DFT results

Conduction electrons in Sr3ZnO4 in Cmmm, orthorhombic was studied in HSE06+SOC, where its Seebeck coefficient at 900 K (doping 1e+18 per cm³) equals -498 μV/K, its Seebeck coefficient at 900 K (doping 1e+19 per cm³) equals -303 μV/K and its Seebeck coefficient at 900 K (doping 1e+20 per cm³) equals -129 μV/K.
Within r2SCAN+SOC, holes in MgAl2Cl8 in C2/c, monoclinic (remark: The holes are so heavy that they may hop rather than move in bands, which the calculation assumes) is found to have a Seebeck coefficient at 900 K (doping 1e+18 per cm³) of 843 μV/K, a Seebeck coefficient at 900 K (doping 1e+19 per cm³) of 644 μV/K, a Seebeck coefficient at 900 K (doping 1e+20 per cm³) of 446 μV/K and a Seebeck coefficient at 900 K (doping 1e+21 per cm³) of 247 μV/K.
Holes in Ba3ZnON2 in P4/mmm, tetragonal was studied in r2SCAN+SOC (remark: The undoped crystal's own electrons and holes change the coefficient by 10 μV/K or more up to 10¹⁸ per cm³ at 600 K and up to 10¹⁹ at 900 K, and the second set's often at heavier doping and lower temperature too. Those values, of which some even have their sign reversed, hang on the gap, and on giving electrons and holes the same relaxation time. r2SCAN usually makes a gap too narrow. HSE06 gives these bands a gap of 1.21 eV), where its Seebeck coefficient at 900 K (doping 1e+18 per cm³) equals -93 μV/K, its Seebeck coefficient at 900 K (doping 1e+19 per cm³) equals 268 μV/K, its Seebeck coefficient at 900 K (doping 1e+20 per cm³) equals 375 μV/K and its Seebeck coefficient at 900 K (doping 1e+21 per cm³) equals 197 μV/K.
Holes in K2PdSe2 in Immm was studied in HSE06+SOC, where its Seebeck coefficient at 900 K (doping 1e+18 per cm³) equals 725 μV/K, its Seebeck coefficient at 900 K (doping 1e+19 per cm³) equals 527 μV/K, its Seebeck coefficient at 900 K (doping 1e+20 per cm³) equals 330 μV/K and its Seebeck coefficient at 900 K (doping 1e+21 per cm³) equals 151 μV/K.
Holes in Sr2MgBiSb in Cmc21, orthorhombic was studied in r2SCAN+SOC (remark: The undoped crystal's own electrons and holes change the coefficient by 10 μV/K or more up to 10¹⁸ per cm³ at 900 K, and the second set's often at heavier doping and lower temperature too. Those values hang on the gap, and on giving electrons and holes the same relaxation time. r2SCAN usually makes a gap too narrow. HSE06 gives these bands a gap of 0.88 eV), where its Seebeck coefficient at 900 K (doping 1e+18 per cm³) equals 314 μV/K, its Seebeck coefficient at 900 K (doping 1e+19 per cm³) equals 410 μV/K, its Seebeck coefficient at 900 K (doping 1e+20 per cm³) equals 224 μV/K and its Seebeck coefficient at 900 K (doping 1e+21 per cm³) equals 65 μV/K.
Within r2SCAN+SOC, holes in SiO2 in C2221, orthorhombic is found to have a Seebeck coefficient at 900 K (doping 1e+18 per cm³) of 816 μV/K, a Seebeck coefficient at 900 K (doping 1e+19 per cm³) of 618 μV/K, a Seebeck coefficient at 900 K (doping 1e+20 per cm³) of 420 μV/K and a Seebeck coefficient at 900 K (doping 1e+21 per cm³) of 225 μV/K.
Conduction electrons in Sc3VO7 in C2221, orthorhombic was studied in HSE06+SOC, where its Seebeck coefficient at 900 K (doping 1e+18 per cm³) equals -775 μV/K, its Seebeck coefficient at 900 K (doping 1e+19 per cm³) equals -577 μV/K, its Seebeck coefficient at 900 K (doping 1e+20 per cm³) equals -380 μV/K and its Seebeck coefficient at 900 K (doping 1e+21 per cm³) equals -191 μV/K.
Holes in CdAl4As4S in R3m, rhombohedral was studied in HSE06+SOC, where its Seebeck coefficient at 900 K (doping 1e+18 per cm³) equals 624 μV/K, its Seebeck coefficient at 900 K (doping 1e+19 per cm³) equals 428 μV/K, its Seebeck coefficient at 900 K (doping 1e+20 per cm³) equals 246 μV/K and its Seebeck coefficient at 900 K (doping 1e+21 per cm³) equals 118 μV/K.